First-principles data

TiSi (titanium monosilicide) in Pnma, No. 62, carbon in an interstitial position complexed with a vacancy on the titanium sublattice
functional: RPBE
remark: not checked against measurements; only metastable, as the same atoms are lower as a pair
formation energy above that of the most favorable C site, at the Ti-rich extreme where the formation energy of a native defect falls to zero: 4.95 eV
formation energy above that of the most favorable C site, at the Si-rich extreme where the formation energy of a native defect falls to zero: 0.24 eV
formation energy relative to the most stable C site, at the midpoint of the chemical potential range: 1.75 eV

Cu3Al in Pmmn, interstitial C next to a vacancy of Al, with the a axis shorter than b
functional: GGA-PBEsol
remark: not checked against measurements; a lower pair with a displaced host atom isn't counted; only metastable, as the same atoms are lower as a pair
formation energy above that of the most favorable C site, at the Cu-rich extreme where the formation energy of a native defect falls to zero: 1.24 eV
formation energy above that of the most favorable C site, at the Al-rich extreme where the formation energy of a native defect falls to zero: 1.82 eV
formation energy relative to the most stable C site, at the midpoint of the chemical potential range: 1.53 eV